First-principles data

crystal & symmetry & case & theory & remark & result \\
\hline
In₄AlAsBi₄ & R3m, rhombohedral & - & DFT-PBEsol & without LO-TO splitting & maximum zone-center phonon frequency (no LO-TO splitting) 262 cm⁻¹ \\
Hf₄CN & Cmmm, orthorhombic & - & DFT-HSE06 & - & E_form -1.00 eV per atom \\
AlB₄P₅ & R3m, rhombohedral & - & PET-OMat-S (machine-learned potential) & without LO-TO splitting & maximum zone-center phonon frequency (no LO-TO splitting) 780 cm⁻¹ \\
ordered YCoSi₀.₇₅Ge₀.₂₅ & I4mm, tetragonal & - & PBEsol+DMFT & - & calculated band gap Eg 0.00 eV \\
FeB-type TiSi & Pnma & - & WC & - & electronic density of states near the Fermi level (within about 0.2 eV) 0.309 states/eV per atom \\
TiSiTa₂C₄ & P2/m, monoclinic & fixed TiAlTa₂C₄ cell & vdW-DF2 & - & electronic density of states near the Fermi level (within about 0.2 eV) 0.395 states/eV per atom \\
lanthanum gold germanide (LaAuGe₂) & R3̄m, rhombohedral & - & DFT-r2SCAN & without LO-TO splitting & maximum zone-center phonon frequency (no LO-TO splitting) 182 cm⁻¹ \\
barium titanium tin oxide (Ba₃Ti₂SnO₉) & P3̄m1, trigonal & - & DFT-HSE06 & doubtful: it includes the strain energy of another functional's geometry & E_form -2.95 eV per atom \\